Calculated properties

- β-Ga$_2$O$_3$, complex of a gallium vacancy and a magnesium-for-gallium substitution (VGa–MgGa), at Ga sites with 4 O neighbors (average 1.84 Å) and 6 O neighbors (average 2.00 Å), spin moment 2 μB in the -2 charge state and 1 μB in the -3 charge state, with the -2 charge state in a metastable structure: HSE (remark: the pair isn't bound at some charges; an unsure charge correction; the carrier changes its orbital on the way; its two charges lie on unlike sites; such barriers missed their lab check, and real ones can be far lower) Marcus barrier height for electron trapping at the defect with charge -2 0.20 eV
- cubic diamond (C), substitutional rhodium atom (RhC), total spin moment of 1 μB in the 0 charge state and 0 μB in the -1 charge state: DD-r2SCAN (remark: the spin is unsure; other motions may carry the capture; the carrier changes its orbital on the way; such barriers missed their lab check, and real ones can be far lower) Marcus barrier height for electron trapping at the defect with charge 0 0.62 eV
- α-Al$_2$O$_3$, complex of an oxygen vacancy and a carbon-for-aluminum substitution (VO–CAl), total magnetic moment 0 μB for q = +1 and 1 μB for q = 0, metastable configuration at q = 0: DD-r2SCAN (remark: one charge is never the lowest (negative U); such barriers missed their lab check, and real ones can be far lower) Marcus barrier height for electron trapping at the defect with charge +1 1.03 eV, nonradiative hole capture barrier in the Marcus approximation, charge state 0 before capture 2.32 eV
- ferroelectric orthorhombic HfO$_2$, nitrogen-for-oxygen substitution (NO), O site with Hf coordination number 3 and average bond distance 2.10 Å, supercell moment 0 μB for charge +3, 1 μB for charge +2: HSE (remark: it has rearranged away from the named sites; a lower electronic state was found; the carrier changes its orbital on the way; one vibration describes it poorly; such barriers missed their lab check, and real ones can be far lower) Marcus barrier height for electron trapping at the defect with charge +3 0.16 eV, classical hole-capture energy barrier from the crossing of the configuration-coordinate curves, initial charge +2 0.21 eV, nonradiative hole capture barrier in the Marcus approximation, charge state +2 before capture 0.18 eV
- ZB GaAs, complex of a gallium vacancy and a silicon-for-arsenic substitution (VGa–SiAs), total spin moment of 0 μB in the 0 charge state and 1 μB in the -1 charge state: DD-r2SCAN (remark: it has rearranged away from the named sites; the same atoms are lower as another defect; one charge is never the lowest (negative U); one vibration describes it poorly; from an extrapolated curve; such barriers missed their lab check, and real ones can be far lower) Marcus barrier height for electron trapping at the defect with charge 0 0.02 eV, nonradiative hole capture barrier in the Marcus approximation, charge state -1 before capture 0.01 eV
- zinc-blende InP (space group F-43m, #216), platinum-for-indium substitution (PtIn), total spin moment of 3 μB in the 0 charge state and 2 μB in the -1 charge state: HSE (remark: the spin is unsure; such barriers missed their lab check, and real ones can be far lower) Marcus barrier height for electron trapping at the defect with charge 0 0.14 eV, nonradiative hole capture barrier in the Marcus approximation, charge state -1 before capture 0.47 eV
- diamond cubic Si (space group Fd-3m, #227), complex of a substitutional nitrogen atom and a substitutional gold atom (NSi–AuSi), total spin moment of 2 μB in the 0 charge state and 1 μB in the -1 charge state: DD-r2SCAN (remark: the spin is unsure; such barriers missed their lab check, and real ones can be far lower) Marcus barrier height for electron trapping at the defect with charge 0 0.11 eV, nonradiative hole capture barrier in the Marcus approximation, charge state -1 before capture 0.55 eV
- c-BN, boron self-interstitial (B$_{i}$), total magnetic moment 0 μB for q = +1 and 1 μB for q = 0, metastable configuration at q = +1: HISS (remark: the carrier changes its orbital on the way; one vibration describes it poorly; such barriers missed their lab check, and real ones can be far lower) Marcus barrier height for electron trapping at the defect with charge +1 0.27 eV, nonradiative hole capture barrier in the Marcus approximation, charge state 0 before capture 0.22 eV
- monoclinic ZnGaInO$_4$ (space group P2/m, #10), complex of hydrogen in an interstitial position and an indium vacancy (H$_{i}$–V$_{In}$), ordered cation arrangement, at the In site with 6 O nearest neighbours, mean distance 2.19 Å, net magnetization 2 μB in charge state +2 and 1 μB in charge state +1: HISS (remark: the same atoms are lower as another defect; one vibration describes it poorly; from an extrapolated curve; such barriers missed their lab check, and real ones can be far lower) nonradiative hole capture barrier in the Marcus approximation, charge state +1 before capture 0.09 eV
- 4H-SiC, zinc-for-silicon substitution (ZnSi), h Si site, moment 2 μB for q = 0 and 1 μB for q = -1, metastable structure for q = 0 and -1: HSE (remark: the spin is unsure; the carrier changes its orbital on the way; such barriers missed their lab check, and real ones can be far lower) nonradiative hole capture barrier in the Marcus approximation, charge state -1 before capture 0.15 eV
- bixbyite In$_2$O$_3$ (space group Ia-3, #206), complex of an indium vacancy and a tin-for-indium substitution (VIn–SnIn), 6-fold O-coordinated In site (mean distance 2.18 Å) and 6-fold O-coordinated In site (mean distance 2.19 Å), total magnetic moment 2 μB for q = +2 and 1 μB for q = +1: HSE (remark: the carrier changes its orbital on the way; the host also self-traps holes; such barriers missed their lab check, and real ones can be far lower) nonradiative hole capture barrier in the Marcus approximation, charge state +1 before capture 0.04 eV
- hexagonal La$_2$O$_3$, iron-for-lanthanum substitution (FeLa), total spin moment of 6 μB in the +1 charge state and 5 μB in the 0 charge state: DD-r2SCAN (remark: the host also self-traps holes; such barriers missed their lab check, and real ones can be far lower) nonradiative hole capture barrier in the Marcus approximation, charge state 0 before capture 0.00 eV
- wurtzite GaN, complex of a manganese-for-gallium substitution and a germanium-for-gallium substitution (MnGa–GeGa), total spin moment of 3 μB in the +2 charge state and 4 μB in the +1 charge state: DD-r2SCAN (remark: the pair isn't bound at some charges; such barriers missed their lab check, and real ones can be far lower) Marcus barrier height for electron trapping at the defect with charge +2 2.33 eV, nonradiative hole capture barrier in the Marcus approximation, charge state +1 before capture 0.00 eV
- low quartz (SiO$_2$), complex of an oxygen vacancy and a carbon-for-silicon substitution (VO–CSi), total magnetic moment 1 μB for q = +1 and 0 μB for q = 0, metastable configuration at q = +1: HISS (remark: one charge is never the lowest (negative U); other motions may carry the capture; one vibration describes it poorly; such barriers missed their lab check, and real ones can be far lower) Marcus barrier height for electron trapping at the defect with charge +1 0.18 eV
- β-Si3N4 (space group P63/m), Si on N's site next to interstitial H, on the N site with 3 Si neighbours at a mean 1.74 Å, net spin 0 μB at charge +2 and 1 μB at charge +1, in a metastable form at charge +2: r²SCAN (remark: one charge is never the lowest (negative U); the pair isn't bound at some charges; such barriers missed their lab check, and real ones can be far lower) Marcus barrier height for electron trapping at the defect with charge +2 1.30 eV, classical hole-capture energy barrier from the crossing of the configuration-coordinate curves, initial charge +1 0.05 eV, nonradiative hole capture barrier in the Marcus approximation, charge state +1 before capture 0.06 eV
- cubic CaF$_2$ (space group Fm-3m, #225), hydrogen in an interstitial position (H$_{i}$), total spin moment of 0 μB in the +1 charge state and 1 μB in the 0 charge state: DD-r2SCAN (remark: one charge is never the lowest (negative U); one vibration describes it poorly; other motions may carry the capture; the carrier changes its orbital on the way; from an extrapolated curve; such barriers missed their lab check, and real ones can be far lower) nonradiative hole capture barrier in the Marcus approximation, charge state 0 before capture 0.07 eV
- zinc-blende AlAs, arsenic vacancy (VAs), total spin moment of 0 μB in the +3 charge state and 1 μB in the +2 charge state: DD-r2SCAN (remark: one charge is never the lowest (negative U); other motions may carry the capture; such barriers missed their lab check, and real ones can be far lower) Marcus barrier height for electron trapping at the defect with charge +3 0.84 eV
- ZrHfO$_4$ (space group Pc, #7), complex of hydrogen in an interstitial position and a tungsten-for-hafnium substitution (H$_{i}$–W$_{Hf}$), total magnetic moment 1 μB for q = +2 and 2 μB for q = +1, metastable configuration at q = +2: HISS (remark: the pair isn't bound at some charges; the host also self-traps holes; such barriers missed their lab check, and real ones can be far lower) nonradiative hole capture barrier in the Marcus approximation, charge state +1 before capture 1.62 eV
- diamond-cubic Ge (space group Fd-3m, #227), complex of a substitutional nitrogen atom and a substitutional boron atom (NGe–BGe), total spin moment of 0 μB in the 0 charge state and 1 μB in the -1 charge state: DD-r2SCAN (remark: the pair isn't bound at some charges; such barriers missed their lab check, and real ones can be far lower) Marcus barrier height for electron trapping at the defect with charge 0 0.09 eV, nonradiative hole capture barrier in the Marcus approximation, charge state -1 before capture 0.66 eV
- wurtzite ZnO (space group P6$_3$mc, #186), complex of hydrogen in an interstitial position and a nitrogen-for-oxygen substitution (H$_{i}$–N$_{O}$), total spin moment of 1 μB in the +3 charge state and 0 μB in the +2 charge state: HISS (remark: one charge is never the lowest (negative U); the pair isn't bound at some charges; such barriers missed their lab check, and real ones can be far lower) Marcus barrier height for electron trapping at the defect with charge +3 0.32 eV, classical hole-capture energy barrier from the crossing of the configuration-coordinate curves, initial charge +2 0.08 eV, nonradiative hole capture barrier in the Marcus approximation, charge state +2 before capture 0.08 eV
- rutile SnO2 (space group P42/mnm), Cr on Sn's site, net spin 2 μB at charge +2 and 1 μB at charge +1: DD-r2SCAN (remark: the spin is unsure; such barriers missed their lab check, and real ones can be far lower) Marcus barrier height for electron trapping at the defect with charge +2 0.59 eV, classical hole-capture energy barrier from the crossing of the configuration-coordinate curves, initial charge +1 0.02 eV, nonradiative hole capture barrier in the Marcus approximation, charge state +1 before capture 0.02 eV
- wurtzite AlN (space group P63mc), Zn on Al's site next to interstitial H, net spin 0 μB at charge 0 and 1 μB at charge -1, in a metastable form at charge 0: DD-r2SCAN (remark: one charge is never the lowest (negative U); other motions may carry the capture; one vibration describes it poorly; the carrier changes its orbital on the way; from an extrapolated curve; such barriers missed their lab check, and real ones can be far lower) nonradiative hole capture barrier in the Marcus approximation, charge state -1 before capture 0.15 eV
- zinc-blende SiGe (space group F-43m, #216), complex of a silicon vacancy and a boron-for-silicon substitution (VSi–BSi), ordered alloy, total magnetic moment 1 μB for q = 0 and 2 μB for q = -1: HSE (remark: the spin is unsure; such barriers missed their lab check, and real ones can be far lower) Marcus barrier height for electron trapping at the defect with charge 0 0.65 eV, nonradiative hole capture barrier in the Marcus approximation, charge state -1 before capture 0.15 eV
- rock-salt MgO, niobium-for-magnesium substitution (NbMg), total spin moment of 0 μB in the +3 charge state and 1 μB in the +2 charge state: r²SCAN (remark: such barriers missed their lab check, and real ones can be far lower) Marcus barrier height for electron trapping at the defect with charge +3 1.32 eV, classical hole-capture energy barrier from the crossing of the configuration-coordinate curves, initial charge +2 0.14 eV, nonradiative hole capture barrier in the Marcus approximation, charge state +2 before capture 0.13 eV
- rutile TiO$_2$, rhenium-for-titanium substitution (ReTi), total magnetic moment 2 μB for q = +1 and 3 μB for q = 0, metastable configuration at q = +1: HSE (remark: the carrier changes its orbital on the way; depends on the cell's size; such barriers missed their lab check, and real ones can be far lower) Marcus barrier height for electron trapping at the defect with charge +1 0.02 eV
- antiferrodistortive TiSrO$_3$, vanadium-for-titanium substitution, total spin moment of 0 μB in the +1 charge state and 1 μB in the 0 charge state: DD-r2SCAN (remark: depends on the cell's size; may include a distortion of the host itself; such barriers missed their lab check, and real ones can be far lower) Marcus barrier height for electron trapping at the defect with charge +1 0.06 eV, classical hole-capture energy barrier from the crossing of the configuration-coordinate curves, initial charge 0 0.29 eV, nonradiative hole capture barrier in the Marcus approximation, charge state 0 before capture 0.19 eV
- tetragonal HfSiO$_4$ (space group I4$_1$/amd, #141), manganese-for-hafnium substitution (MnHf), total spin moment of 3 μB in the 0 charge state and 4 μB in the -1 charge state: DD-r2SCAN (remark: such barriers missed their lab check, and real ones can be far lower) nonradiative hole capture barrier in the Marcus approximation, charge state -1 before capture 0.02 eV
- monoclinic ZrO$_2$ (space group P2$_1$/c, #14), vanadium-for-zirconium substitution, total spin moment of 1 μB in the 0 charge state and 2 μB in the -1 charge state: DD-r2SCAN (remark: the carrier changes its orbital on the way; such barriers missed their lab check, and real ones can be far lower) Marcus barrier height for electron trapping at the defect with charge 0 0.78 eV